Simulation summary

amorphous oxide with a metal composition of In:Ga:Zn = 1:2:1, mean spectrum of 64 random O atoms, free of defects, 1 eV spectral broadening, measured ZnO peak used as the energy calibration standard / LAK with a full core hole on r2SCAN geometries (remark: such values missed their lab check; a learned potential made the glass) / O K-edge XANES onset energy at σ = 0.25 Mb: 532.12 eV / centre of gravity of the oxygen K-edge X-ray absorption spectrum over 528–548 eV: 538.59 eV / photon energy at the only peak of the oxygen K-edge X-ray absorption spectrum: 534.4 eV
amorphous oxide with a metal composition of In:Ga:Zn = 5:1:3, O atom (neighbours In at 2.07 Å (which has 5 O), In at 2.18 Å (6 O), In at 2.23 Å (5 O), In at 2.47 Å (6 O)), quenched, defect-free, sample ID 6, 1 eV broadening applied, energy calibrant: measured ZnO peak / LAK with a full core hole on r2SCAN geometries (remark: such values missed their lab check; a learned potential made the glass) / O K-edge XANES onset energy at σ = 0.25 Mb: 530.93 eV / centre of gravity of the oxygen K-edge X-ray absorption spectrum over 528–548 eV: 538.25 eV / X-ray absorption peak energy Ep (O K edge, 1st of 3 peaks): 532.5 eV / absorption peak position E_peak at the O K edge (peak 2 of 3): 536.6 eV / O K-edge photoabsorption peak location (no. 3 of 3): 539.7 eV
amorphous In-Zn-O with In:Zn = 2:1, mean spectrum of 8 random O atoms, quenched, defect-free, sample ID 1, 1 eV broadening applied, energy calibrant: measured ZnO peak / r2SCAN with a full core hole (remark: such values missed their lab check; a learned potential made the glass) / O K-edge XANES onset energy at σ = 0.25 Mb: 531.47 eV / centre of gravity of the oxygen K-edge X-ray absorption spectrum over 528–548 eV: 538.31 eV / photon energy at the only peak of the oxygen K-edge X-ray absorption spectrum: 534.4 eV
amorphous In-Zn-O with In:Zn = 1:5, O atom (neighbours Zn at 1.90 Å (which has 4 O), Zn at 1.90 Å (4 O), In at 2.09 Å (6 O)), quenched, defect-free, sample ID 3, 1 eV broadening applied, energy calibrant: measured ZnO peak / r2SCAN with a full core hole (remark: such values missed their lab check; a learned potential made the glass) / O K-edge XANES onset energy at σ = 0.25 Mb: 531.52 eV / centre of gravity of the oxygen K-edge X-ray absorption spectrum over 528–548 eV: 538.43 eV / X-ray absorption peak energy Ep (O K edge, 1st of 3 peaks): 534.7 eV / absorption peak position E_peak at the O K edge (peak 2 of 3): 536.9 eV / O K-edge photoabsorption peak location (no. 3 of 3): 544.9 eV